| Crystal | Symmetry | Case | Theory | Remark | Result |
|---|---|---|---|---|---|
| SiO2(101) (α-cristobalite, OSiMe3: 2.4 nm⁻², OH: 2.4 nm⁻²) | - | C atom (in a molecule with no bond to the surface; bonded to 3 C and Hf; one of 2 alike) of intact adsorbed Hf(MeCp)2Me(OMe), surface concentration Γ = 0.61 nm⁻² | HSE06 ΔSCF on r2SCAN+rVV10 geometries | not checked against measurements; one of several forms of this termination | core-level C 1s binding-energy shift (relative to C bonded to 3 C and Hf in gaseous Hf(MeCp)2Me(OMe)) -0.90 eV |
| ferroelectric Pca2_1 Hf0.5Zr0.5O2(001) film sandwiched between Ti-terminated TiN(111) electrodes under short-circuit conditions | - | 8 cation planes thick, ordered alloy, rock-salt TiN strained to fit the film, abrupt single-domain model, polarization counted from cubic fluorite, with 1/6 O removed for each outermost cation at its top interface, at the top electrode | PBEsol on r2SCAN+rVV10 geometries | the same calculation in r2SCAN+rVV10 missed its lab check; a band edge is near the Fermi level in r2SCAN+rVV10, so carriers may spill into the film; electrons in the film probably pin an interface's barrier; includes any change in the interface's bonding | Φn(P away from electrode) − Φn(P toward electrode) 0.46 eV |
| beta-silicon nitride | - | germanium–carbon defect pair (Ge_Si–C_Si), charge -1, spin 1/2, about C1 symmetry, nucleus: Si with 4 N at 1.72 to 1.74 Å, 2.49 Å from the atom with the most spin | r2SCAN on HSE06 geometries | - | spin-up minus spin-down electron count in the atom's Voronoi cell 0.033 electrons |
| amorphous-phase Ta2O5 | - | reaction Ta-O + CH3OH → Ta-OCH3 + H-O of one molecule with one Ta-O bond, avg. over 3 typical bond sites | PBE0-D3(BJ) on r2SCAN+rVV10 geometries | the same calculation in r2SCAN+rVV10 missed its lab check on reaction energies; a learned potential made the glass; the search is unsure in glasses with a metal; at some sites the attacked bond doesn't fully break; at some sites it includes a lasting rearrangement of the glass | energy of the product minus that of the free molecule plus the empty glass 1.27 eV |
| amorphous ternary oxide containing indium and zinc in a mole ratio of 1 to 5 | - | Zn atom (bonded to 4 O; 3.29 Å from the defect) at an O vacancy (charge +2; the missing O was bonded to 4 Zn; nearest metals Zn at 1.7 Å, Zn at 2.4 Å, Zn at 2.7 Å, Zn at 2.9 Å and In at 3.1 Å) | r2SCAN | not checked against measurements; a learned potential made the glass; includes a lasting rearrangement of the glass; without the cell's charged background, about 0.2 eV higher per unit of positive charge; with the core hole its sign may differ | initial-state chemical shift of the Zn 1s binding energy from its mean in the defect-free film 0.11 eV; initial-state Zn 1s core-level binding energy shift relative to the same atom in the defect-free structure -0.05 eV |
| amorphous HfO2 on amorphous In3GaZn2O8 | - | added O atom (bonded to 2 Zn at 1.98 to 2.01 Å and 2 In at 2.13 to 2.29 Å; 0.8 Å into the amorphous In3GaZn2O8 from the interface) at interstitial O (charge -2; 0.8 Å into the amorphous In3GaZn2O8 from the interface) in a stack | PBEsol ΔSCF on HSE06 geometries | atoms' shifts narrowly missed their lab check; one small model of the interface; includes a wider rearrangement of the stack | ΔBE(O 1s) vs. the interior mean of defect-free amorphous In3GaZn2O8 -0.60 eV; O 1s binding energy shift due to initial-state effects, relative to the line averaged over the interior of the amorphous In3GaZn2O8 before the defect is introduced -0.41 eV; core-hole relaxation contribution to the O 1s chemical shift vs. the defect-free a-In3GaZn2O8 interior average -0.19 eV |
| an As dangling bond (backed by two Ga and one In) with O in place of the As near the interface of Al2O3 on In0.5Ga0.5As(110) | - | 1.0 Å into the In0.5Ga0.5As from interface 2, the lower (110) face of In0.5Ga0.5As against Al2O3 | HSE06 | one site in one model; shallow levels aren't counted; the defect moves or rebonds away from this site; a nearby site is lower; a lower state of another sort isn't counted; includes a wider rearrangement of the stack | q(EF = E_VBM), In0.5Ga0.5As 0.00 e; most stable defect charge when the Fermi energy is at the bottom of the In0.5Ga0.5As conduction band -2 e |
| interstitial H in amorphous In-Ga oxide (In:Ga = 1:2) | - | 180-atom sample no. 2, Fermi level at the conduction band minimum, against ½H2 | HISS | a learned potential made the glass; the activation energy is too high, to judge by measurements | formation plus migration energy for long-range diffusion, from the lowest-energy site, charge state +1 0.78 eV |
| lone Ru adatom at a step of Nb(110) whose edge runs along a close-packed row | - | - | transition-state theory on r2SCAN+rVV10 with PBEsol's prefactor | this method missed its lab check on barriers; the adatom is metastable, as it's lower once it enters or rearranges the surface; the program warned about an electronic state; the slab's magnetism may be an artefact | rate constant k(25 °C) per path for terrace hops 43000 s⁻¹; rate constant k(100 °C) per path for terrace hops 1.4e+06 s⁻¹; rate constant k(250 °C) per path for terrace hops 7.6e+07 s⁻¹; rate constant k(400 °C) per path for terrace hops 6.9e+08 s⁻¹ |
| freestanding (100)-oriented nonpolar Pbcn ZrO2 thin film with a thickness of 6 cation layers | - | top and bottom surfaces each with 1 HF added per 29 Å², Miller indices of the 5.0 × 5.6 × 5.2 Å cell | one-shot HSE06 on r2SCAN+rVV10 orbitals and geometries | not checked against measurements | ΔE_bulk of the parent phase relative to the m-phase (P21/c) 108.6 meV per cation |
| second transition state in the aqueous oxidation of the Si-Si bond of SiF3-SiH2PH2 (a cluster model of phosphorus-doped silicon) by H2O2 | - | 3 further explicit waters, etchant at 1 mol/L, multistep oxidation; at this point: H transfer | ωB97M-V/SMD//B3LYP-D4 | - | WBI of the Si–Si bond to the leaving group 0.86; charge of the central Si in Knizia's intrinsic atomic orbital scheme 1.65 e; IAO atomic charge on the departing Si atom 0.28 e |
| vacancy of Sn beside an adatom of H in free-standing monolayer 1T-SnS2 | - | - | HSE06 | such sites, shapes and spins missed their lab check | N_↑ − N_↓ (q = +2) 1 Bohr magnetons; separation between the H atom and its closest neighbour, S, for q = +2 1.35 Å; H atom height h relative to the outer atomic plane of the sheet at charge +2 1.09 Å; Bader charge of the H atom in charge state +2 0.05 e; N_↑ − N_↓ (q = +1) 0.0 Bohr magnetons; separation between the H atom and its closest neighbour, S, for q = +1 1.35 Å |
| α-Al2O3 | R-3c | La on Al's site next to Zr on Al's site, charge -1, spin 1, about C1 symmetry, nucleus: Zr with 6 O at 2.08 to 2.24 Å, part of the defect and with the most spin | HSE06 | not checked against measurements | ⁹¹Zr quadrupole coupling constant CQ -37.8 MHz; quadrupole asymmetry parameter 0.83 |
| cyclo[CH(O)CHCHCH2CHCH]* + O* → cyclo[CH(O)CHCHCHCHCH]* + OH* on Ir(100) | - | - | harmonic transition-state theory on RPBE//rev-vdW-DF2 | - | log10 of the forward rate constant in s⁻¹ at 200 °C, per site at unit coverages 3.2; log10 of the forward rate constant in s⁻¹ at 300 °C, per site at unit coverages 5.0; log10 of the forward rate constant in s⁻¹ at 400 °C, per site at unit coverages 6.2; log10(k_rev/s⁻¹) at 300 °C, per site at unit coverages 1.7 |
| Mn impurity in a Σ7 [-111](321) symmetric tilt boundary of BCC Mo | - | substitutional at Mo site, 1.08 solute atoms/nm² | LDA + Landauer transport | the same calculation in r2SCAN missed its lab check on pure metals' clean boundaries; the functionals differ widely on the added resistance; what a magnetic solute adds depends strongly on the functional; the functionals differ on the solute's moment; may not be converged; its magnetic state is unsure | RA of the spin-up channel alone 1.46 fΩ m²; spin-down specific resistance 1.46 fΩ m² |
| anatase (titanium dioxide) | - | chromium on the titanium site (Cr_Ti), charge +1, spin 1/2, about Cs symmetry, nucleus: O with 1 Cr at 1.78 Å and 2 Ti at 2.02 to 2.03 Å, 1.78 Å from the atom with the most spin | r2SCAN on HSE06 geometries | - | ¹⁷O quadrupole coupling constant -1.94 MHz; spin-up minus spin-down electron count in the atom's Voronoi cell -0.019 electrons |
| HfZrO4 | Pc | Al on Hf's site next to Ti on Hf's site, polar orthorhombic phase, Hf and Zr in alternate (001) planes, charge 0, spin 1/2, about C1 symmetry, nucleus: Zr with 7 O at 2.05 to 2.34 Å, 3.57 Å from the atom with the most spin | r2SCAN on HSE06 geometries | a lower, rearranged state exists | ⁹¹Zr quadrupole coupling constant CQ -27.0 MHz; spin-up minus spin-down electron count in the atom's Voronoi cell -0.001 electrons |
| reaction NiCl* → Ni* + Cl* on Ni-terminated δ-Ni2Si(100) (axes b < a < c) precovered with 15.3 Si per nm² | - | slab cell with a surface area of 1.05 nm² | rev-vdW-DF2 | the barrier may be far too high, as the path may not begin at the reactant's lowest pose | Ni-Cl bond length in the transition state (breaking bond) 2.34 Å; TS imaginary mode frequency with a frozen slab (absolute value) 35 cm^-1; net atomic Bader charges summed over the adsorbate in the transition state -0.86 e; ΔZPE‡ (forward) 0.00 eV |
| amorphous mixed oxide of indium, gallium and zinc in the atomic proportions 10:1:1 | - | O atom (bonded to 3 In and 1 Ga; 2.79 Å from the defect) at an O vacancy (charge 0; the missing O was bonded to 2 Ga and 1 Zn; nearest metals Ga at 1.5 Å, Ga at 1.7 Å, Zn at 2.1 Å, Ga at 3.2 Å and In at 3.5 Å) | HSE06 on r2SCAN geometries | such values missed their lab check; a learned potential made the glass; it may ionize in a larger cell | ¹⁷O C_Q -2.36 MHz |
| charge-compensated Al/Sc co-doped polar orthorhombic Hf0.5Zr0.5O2 (Pca2_1) with Al on 3.12% and Sc on 3.12% of cation sites and vacancies on 1.56% of O sites | - | no applied stress, one quasirandom Hf15Zr15AlScO63 supercell, single-domain homogeneous reversal, Pbcm-mediated, O crossing from one side of the cation planes to the other | r2SCAN+rVV10 | - | volume per cation site (TS) 32.67 Å^3; computed energy band gap (at the transition state) 4.0 eV |
| substitutional Cl on the O site in amorphous Ga-Zn-O (Ga:Zn = 5:1) | - | site: O, original coordination: 3 Ga (1.79, 1.88, 1.91 Å), Fermi level: CBM, reference states: ½Cl2 and ½O2 | HSE06 (relaxed in HSE06) | a learned potential made the glass; not checked against measurements; one site in one model; the ion has left its site, so it's more like an interstitial near a neutral vacancy | charged-state formation energy (q = -1) 2.03 eV |
| an O vacancy with added H near the interface of amorphous HfO2 on amorphous SiO2 | - | 2.7 Å into the amorphous HfO2 from interface 1 | r2SCAN | one site in one model; the passivant doesn't stay bonded at the defect; a nearby site is lower; a lower state of another sort isn't counted; the same calculation in HSE06 missed its lab check | (+3/+1) charge transition level above the VBM of amorphous HfO2 1.92 eV |
| gallium antimonide (GaSb) | F-43m, No. 216 | C_Sb at the Sb core of the 30° Shockley partial dislocation, Burgers vector 1/6⟨112⟩, line along ⟨110⟩, glide plane (111), core structure: glide set, with its core atoms paired along the line, one defect per 17.3 Å of line | HSE06 on r2SCAN geometries | not checked against measurements; an electronic state is unsure | ground-state charge of the core-segregated defect with EF at the middle of the band gap -1 e; thermodynamically stable defect charge state in bulk, midgap Fermi level -1 e |
| reactant complex of the gas-phase ligand exchange Cu(P(CH3)3)(acac) + Si2H6 → CuH(P(CH3)3) + CH3C(O)CHC(CH3)OSiH2SiH3 | - | singlet; acac: acetylacetonate | PW6B95-D3(BJ)//ωB97X-D3(BJ) | not checked against measurements | ΔH_298 with respect to the isolated reactants -32.8 kJ mol⁻¹ |